Computed values

Calculations on an yttrium dopant on an aluminum site complexed with interstitial hydrogen in wurtzite AlN (P63mc) (charge 0, spin 1/2, about Cs symmetry, nucleus: Al with 4 N at 1.87 to 1.89 Å, 4.08 Å from the atom with the most spin) with PBEsol on HSE06 geometries (remark: this charge is never the stable one; the isotropic part lacks core polarization) yield a ²⁷Al Fermi contact coupling A_iso of 17.1 MHz and a ²⁷Al anisotropic hyperfine constant b (A∥ = a + 2b) of 1.53 MHz. Calculations on a cobalt dopant on an aluminum site in alpha-Al2O3 (charge -1, spin 3/2, about C3 symmetry, nucleus: Al with 6 O at 1.81 to 1.98 Å, 3.57 Å from the atom with the most spin, mean of 3 alike) with DD-PBE0 on HSE06 geometries (remark: the isotropic part lacks core polarization) yield a ²⁷Al Fermi contact coupling A_iso of 0.46 MHz and a ²⁷Al anisotropic hyperfine constant b (A∥ = a + 2b) of 0.43 MHz.